Computed values

- monoclinic Bi2 Ni1 Pd1 Sr1 [P21/m]: r2SCAN average Sr Bader charge 1.42 e, average Ni Bader charge -0.37 e, average Pd Bader charge -0.60 e, average Bi Bader charge -0.22 e